PBEsol predicts that Si1 Sn1 (R3m, rhombohedral) has a softest optical mode frequency at q = 0 (negative if unstable) of 32.06 cm⁻¹.
GLLB-SC predicts that InGa3O6 (R3) (-2.25% uniaxial strain along [0001]) has an electron band mass of 0.26 m_e.